DFT results

crystal, symmetry, system, method, remark, highest thermodynamically stable charge state [e], minimum stable charge q_min [e]
zinc-blende SiC, -, silver on the carbon site, DD-RSH-CAM, a further charge may be stable, 3, 0.00
α-As2Te3, "C2/m, monoclinic", "silicon on the arsenic site, Wyckoff position 4i, 6-fold coordinated by Te, average bond length 2.87 Å", HSE06, this method missed its lab check, 1, -1
cubic TiSrO3, -, gallium on the titanium site, r2SCAN with HSE06 band edges, this method missed its lab check, 1, -1
HfZrO4, P-1, "B on Hf's site, an ordered alloy", DD-RSH-CAM, this method missed its lab check, 3, -1